{"compound": "Ti(N3)Cl3", "space_group": "P-1", "method": "r²SCAN+rVV10", "B/G ratio": 1.71, "vl [km s⁻¹]": 3.19, "S-wave velocity VS [km s⁻¹]": 1.83, "average speed of sound [km s⁻¹]": 2.03, "θD [K]": 224, "minimum lattice contribution to the thermal conductivity [W m-1 K-1]": 0.52}
{"compound": "AgCd2AlS4", "space_group": "I-42m", "method": "r2SCAN meta-GGA", "Al–S nearest-neighbor distance [Å]": 2.26, "Cd–S nearest-neighbor distance [Å]": 2.54, "Ag–S nearest-neighbor distance [Å]": 2.58}